Simulation summary

Q: What does PET-OMat-S (machine-learned potential) give for Sc2RhZn(1 1 0) in P4/mmm (film thickness 6.8 Å)?
A: The specific surface energy is 1.27 J m⁻².

Q: What does PET-MAD-S 1.6+D3(BJ) (machine-learned potential) give for a neutral vacant Sn site (site 2 of 2) in Zr2Sn3S10 in P-3m1 (45-atom supercell, referenced to the pure elements)?
A: The formation energy is 3.37 eV.

Task: estimate the r²SCAN result for Ba2In5Al2Ga in P-4m2.
Answer: mean density of states in a window of roughly ±0.4 eV centred on EF 0.271 states/eV per atom and mixing enthalpy with respect to P-4m2 Ba2In5Al3 and P-4m2 Ba2In5Ga3 -4.078 meV per atom

Q: What does GGA-PBEsol give for CoAgAl2 in P-3m1?
A: The ΔHf is -0.22 eV per atom.

Task: estimate the GGA-PBEsol result for Hf4CuZn3(1 1 0) in P4/mmm (film thickness 4.6 Å) (remark: doubtful).
Answer: mean density of states in a window of roughly ±0.2 eV centred on EF 0.996 states/eV per atom

Task: estimate the HSE06+D3 result for a sheet of ZrSnS2Se2 in C2/m (1-layer).
Answer: cleavage energy Ecl 0.21 J m⁻²

Task: estimate the r²SCAN result for TlCdSbBr6 in P312.
Answer: lattice constant a 7.219 angstrom and c-axis length 7.226 angstrom

Q: What does r2SCAN-L give for Ti3Al in I4/mmm?
A: The mean density of states in a window of roughly ±0.2 eV centred on EF is 1.020 states/eV per atom and the mean carrier speed at the Fermi energy is 2.126 10⁵ m/s.

Task: estimate the HSE result for Cs3RbCd2Pb2 in Pm.
Answer: lattice constant a 7.396 angstrom, lattice parameter b 7.068 angstrom and c-axis length 7.657 angstrom

Task: estimate the r²SCAN result for CaHfNi2(1 1 0) in P4/mmm (film thickness 9.1 Å).
Answer: average distance from each atom to its closest neighbor 2.620 angstrom, slab thickness between the outermost nuclei 7.641 angstrom and shortest nearest-neighbor distance 2.484 angstrom

Task: estimate the SOGGA result for a (0001) film of Pd3Ni (approx. thickness 9 Å, Co instead of the outermost Pd).
Answer: mean density of states in a window of roughly ±0.2 eV centred on EF 1.338 states/eV per atom, spin polarization ratio near the Fermi energy -70.75 % and maximum local spin moment 1.963 μB

Q: What does r2SCAN+SOC give for HfZr3Zn2In5 in Pm?
A: The mean density of states in a window of roughly ±0.4 eV centred on EF is 0.389 states/eV per atom and the mixing enthalpy with respect to P2/m Zr4Zn2In5 and P2/m Hf4Zn2In5 is -2.276 meV per atom.

Q: What does GGA-PBEsol give for Ir5Rh4(1 0 0) in I4/mmm (film thickness 16.1 Å)?
A: The specific surface energy is 3.00 J m⁻².

Task: estimate the HSE result for K4BeP2(11-20) in R-3m (film thickness 11.0 Å).
Answer: computed band-gap energy 1.15 eV

Task: estimate the r²SCAN result for a Co atom occupying an Ir lattice site (site 2 of 2) in VCrIr6 in P-6m2 (substituted fraction x = 1/18).
Answer: mean density of states in a window of roughly ±0.4 eV centred on EF 0.648 states/eV per atom

Q: What does GGA-PBEsol give for BaSrGe2N4 in I-4?
A: The mean high-frequency relative permittivity is 6.146, the direction-averaged n(0) is 2.479 and the refractive index difference ne − no is -0.130.

Task: estimate the r2SCAN+rVV10 result for a Pb atom occupying a Rh lattice site in L12 TaRh3 in Pm-3m (substituted fraction x = 1/24).
Answer: ΔE_sub 1.88 eV

Task: estimate the r²SCAN result for an Au atom occupying a Sn lattice site in RuSn2 in I4/mcm (substituted fraction x = 1/16).
Answer: mean density of states in a window of roughly ±0.4 eV centred on EF 0.609 states/eV per atom

Task: estimate the MACE-MPA-0 (machine-learned potential) result for Y2ScIn2 in P4/mbm.
Answer: Voigt–Reuss–Hill shear modulus 27.29 GPa, Young's modulus (Voigt–Reuss–Hill average) 70.16 GPa, elastic constant C11 79.48 GPa, elastic constant C12 36.79 GPa, elastic constant C13 46.23 GPa and elastic constant C33 72.60 GPa

Q: What does SevenNet-0+D3(BJ) (machine-learned potential) give for a neutral vacant O site (next to 1 Al) in MgLuAlO4 in R3m (28-atom supercell, referenced to the pure elements)?
A: The formation energy is 7.63 eV.

Q: What does DFT-LDA give for MnCoAl12 in Amm2?
A: The mean density of states in a window of roughly ±0.4 eV centred on EF is 0.347 states/eV per atom.

Task: estimate the PET-OMat-S (machine-learned potential) result for Hg2Mg7ZnSe2Te8 in Cm.
Answer: Voigt–Reuss–Hill shear modulus 13.34 GPa, Young's modulus (Voigt–Reuss–Hill average) 35.62 GPa, max. Γ phonon freq. (computed cell) 282.8 cm-1, mixing enthalpy with respect to R3m HgZn4SeTe4 and R3m HgMg4SeTe4 0.519 meV per atom, VRH Poisson's ratio 0.335 and longitudinal wave velocity of the polycrystalline aggregate 3.428 km s⁻¹

Task: estimate the r²SCAN result for a neutral vacant Rh site in YRhGa in Pnma (simulation box of 24 atoms).
Answer: mean radial shift ⟨Δr⟩ of the defect's first neighbours (negative if inward) 0.034 angstrom and largest host-atom relaxation distance 0.088 angstrom

Q: What does r²SCAN give for V2Fe3Si(10-10) in P6_3/mmc (film thickness 12.0 Å) (remark: doubtful)?
A: The specific surface energy is 2.60 J m⁻².

Task: estimate the PET-OMat-S (machine-learned potential) result for Co2NiB(1 0 0) in I-4 (film thickness 8.4 Å).
Answer: specific surface energy 2.64 J m⁻²

Task: estimate the GGA-PBEsol result for ZrFeNiSi2 in I-4m2.
Answer: elastic constant C33 329.6 GPa, elastic constant C44 115.5 GPa, VRH Poisson's ratio 0.263, longitudinal wave velocity of the polycrystalline aggregate 7.209 km s⁻¹, transverse wave speed cT in a polycrystalline solid 4.085 km s⁻¹ and elastic Debye temperature θD 570.5 K

Q: What does r²SCAN give for P substituting for C (site 1 of 2) in Nb4AlC3 in P63/mmc (16.7% P)?
A: The lattice constant a is 3.183 angstrom, the c-axis length is 24.88 angstrom, the mean distance between the dopant and its 6 nearest neighbours is 2.587 angstrom and the relative change in volume per atom is 5.112 %.

Task: estimate the PET-OMat-S (machine-learned potential) result for Fe8Pt2NiPd in C2/m.
Answer: mean atomic volume 12.9 A^3/atom

Q: What does r2SCAN+D3(BJ) give for Cu3Al2InSe6 in C2?
A: The electron band mass is 0.21 m_e.

Q: What does HSE give for Ba2YMoO6 in Fm-3m?
A: The mean density of states in a window of roughly ±0.4 eV centred on EF is 0.318 states/eV per atom.

Q: What does PET-MAD-S 1.6 (machine-learned potential) give for the (001) surface of Sc2SbSe in Pmmn (20.7 Å film)?
A: The specific surface energy is 1.09 J m⁻².

Task: estimate the r2SCAN+D3(BJ) result for ScBi3Sb2Te9 in P3m1.
Answer: lattice constant a 4.309 angstrom and c-axis length 31.20 angstrom